Pd3CuAu2In6 (space group R-3); HSE06 hybrid DFT; density of states N(E) averaged over approximately EF ± 0.4 eV: 0.355 states/eV per atom
Mo8CuAg (space group P-1); r2SCAN meta-GGA; density of states N(E) averaged over approximately EF ± 0.4 eV: 0.851 states/eV per atom; highest phonon frequency at q = 0 for the cell used in the calculation: 241.2 cm^-1; Mo₄Ag–Mo₄Cu mixing energy (I4/m endmembers as reference): 11.55 meV per atom
VAl₅ (space group P6₃22); DFT-LDA; density of states N(E) averaged over approximately EF ± 0.4 eV: 0.615 states/eV per atom
LiPd₂Cu₉ (space group P3̄m1); r2SCAN+rVV10; density of states N(E) averaged over approximately EF ± 0.4 eV: 0.300 states/eV per atom
Rh₂PdAuNi₄Ge₄ (space group I4mm), ε_biax = +0.8% in the (001) plane; DFT (PBEsol); density of states N(E) averaged over approximately EF ± 0.4 eV: 0.326 states/eV per atom; elastic strain energy: 1.431 meV per atom; mean in-plane stress σ∥ (positive = tensile): 2.100 GPa
CaLaIrRuSn₂ (space group Pmm2); r2SCAN+rVV10+SOC; density of states N(E) averaged over approximately EF ± 0.4 eV: 0.543 states/eV per atom; CaLaRu₂Sn₂–CaLaIr₂Sn₂ mixing energy (P4mm endmembers as reference): -12.80 meV per atom
Ti₂Cr₃Mo (space group R3̄m); HSEsol; density of states N(E) averaged over approximately EF ± 0.4 eV: 0.422 states/eV per atom; highest phonon frequency at q = 0 for the cell used in the calculation: 412.8 cm^-1; TiCr₂–TiMo₂ mixing energy (Fd3̄m endmembers as reference): 30.67 meV per atom
Hf3Nb5Ru4 (space group I4/mmm), -2% uniaxial strain along [001]; r2SCAN+D3(BJ)-ATM+SOC; density of states N(E) averaged over approximately EF ± 0.4 eV: 0.718 states/eV per atom; elastic strain energy: 3.171 meV per atom; uniaxial normal stress (compression negative): -2.994 GPa
Nb₂Mo₂V₃CrC₄ (space group I4mm); r2SCAN meta-GGA; density of states N(E) averaged over approximately EF ± 0.4 eV: 0.561 states/eV per atom; highest phonon frequency at q = 0 for the cell used in the calculation: 702.4 cm^-1; NbMoCr₂C₂–NbMoV₂C₂ mixing energy (P4mm endmembers as reference): -14.55 meV per atom
V₂TeSe₃ (space group P3̄m1); HSE06+D3(BJ); density of states N(E) averaged over approximately EF ± 0.4 eV: 0.225 states/eV per atom; spin polarization around the Fermi energy: 34.73 %; largest single-site spin moment (m_max): 1.593 Bohr magnetons
Co₂NiSi₃P₆ (space group C2), +2.4% equibiaxial strain in (010), other strain components zero; DFT (PBEsol); density of states N(E) averaged over approximately EF ± 0.4 eV: 0.505 states/eV per atom; elastic strain energy: 15.52 meV per atom; mean in-plane stress σ∥ (positive = tensile): 6.037 GPa
Ag3SbO4 (space group P-43n); BEEF-vdW; density of states N(E) averaged over approximately EF ± 0.4 eV: 0.411 states/eV per atom
Zr₆Ta₃Ir₂Rh (space group Cmmm), ε_biax = +2.25% in the (100) plane; SG4; density of states N(E) averaged over approximately EF ± 0.4 eV: 0.896 states/eV per atom; elastic strain energy: 13.18 meV per atom; mean in-plane stress σ∥ (positive = tensile): 4.968 GPa
Ta₂Nb₇ (space group C2/m); HSE06 hybrid DFT; density of states N(E) averaged over approximately EF ± 0.4 eV: 1.150 states/eV per atom
BaSrMg2Si2 (space group P4mm); r2SCAN-L; density of states N(E) averaged over approximately EF ± 0.4 eV: 0.117 states/eV per atom
Ta₃NbPd₈ (space group C2/m); HSE06 hybrid DFT; density of states N(E) averaged over approximately EF ± 0.4 eV: 0.453 states/eV per atom
Ge₅Pb₃C₆ (space group Cm); r2SCAN+rVV10; density of states N(E) averaged over approximately EF ± 0.4 eV: 0.230 states/eV per atom
Ta₂ZrN₃ (space group Ima2), with the lattice vectors of Ta₂NbN₃; optB88-vdW; density of states N(E) averaged over approximately EF ± 0.4 eV: 0.256 states/eV per atom
Ti₃MoS₂Se₆ (space group Pmm2); r2SCAN+D3(BJ); density of states N(E) averaged over approximately EF ± 0.4 eV: 0.370 states/eV per atom; highest phonon frequency at q = 0 for the cell used in the calculation: 383.8 cm^-1
Hf4CoAg (space group P4/mmm); DFT-LDA; density of states N(E) averaged over approximately EF ± 0.4 eV: 0.774 states/eV per atom; spin polarization around the Fermi energy: -2.66 %; largest single-site spin moment (m_max): 0.211 Bohr magnetons
Mg2Al3In3 (space group C222); HSE12; density of states N(E) averaged over approximately EF ± 0.4 eV: 0.326 states/eV per atom; highest phonon frequency at q = 0 for the cell used in the calculation: 236.4 cm^-1; MgIn₃–MgAl₃ mixing energy (I4/mmm endmembers as reference): 65.96 meV per atom
NiPt₂Au₉ (space group C2/m); r2SCAN meta-GGA; density of states N(E) averaged over approximately EF ± 0.4 eV: 0.503 states/eV per atom
Pd₄Ag (space group C2/m); GAM; density of states N(E) averaged over approximately EF ± 0.4 eV: 1.627 states/eV per atom
Hg₃Cu (space group Pm3̄m); WC; density of states N(E) averaged over approximately EF ± 0.4 eV: 0.366 states/eV per atom
PdNiAuIn (space group P-1); DFT (PBEsol) (remark: doubtful: the average over energy may be far from the value at the Fermi level itself, and can even change the other way); density of states N(E) averaged over approximately EF ± 0.4 eV: 0.428 states/eV per atom
RhNiIn₂ (space group P4/mmm); r2SCAN+rVV10; density of states N(E) averaged over approximately EF ± 0.4 eV: 0.543 states/eV per atom
LaW₂Si₂C (space group P4/mmm); r2SCAN+SOC; density of states N(E) averaged over approximately EF ± 0.4 eV: 0.388 states/eV per atom
V₂S (space group P4/nmm); DFT-LDA; density of states N(E) averaged over approximately EF ± 0.4 eV: 0.734 states/eV per atom
Zr₄Ti₄SiGe₃ (space group I4mm); TM; density of states N(E) averaged over approximately EF ± 0.4 eV: 0.821 states/eV per atom
ZnCuO₂ (space group P4/mmm); vdW-DF-C09; density of states N(E) averaged over approximately EF ± 0.4 eV: 0.360 states/eV per atom; highest phonon frequency at q = 0 for the cell used in the calculation: 491.3 cm^-1; ZnO–CuO mixing energy (Fm3̄m endmembers as reference): -1.551 meV per atom
In₆AlN₆Sb (space group R3m); rev-vdW-DF2; density of states N(E) averaged over approximately EF ± 0.4 eV: 0.143 states/eV per atom
TiAl₅Mo₃Ni₃ (space group Cmm2); HISS; density of states N(E) averaged over approximately EF ± 0.4 eV: 0.382 states/eV per atom